First-principles data

Sr2CoTcO6 (space group P-1) was studied in r2SCAN+U, where its highest spin moment in any atom-centred sphere equals 2.62 Bohr magnetons.

Within r2SCAN+rVV10, Zn2MnTe3 (space group #9) is found to have a highest spin moment in any atom-centred sphere of 4.33 Bohr magnetons and an E(best non-AM order) − E(best AM order) of -4.3 meV per magnetic atom.

Within r2SCAN+rVV10, Fr2KYbI6 (space group #225) is found to have a highest spin moment in any atom-centred sphere of 0.70 Bohr magnetons.

Within DFT (r2SCAN), V12Al3As (space group Pmmm) is found to have a highest spin moment in any atom-centred sphere of 0.94 Bohr magnetons.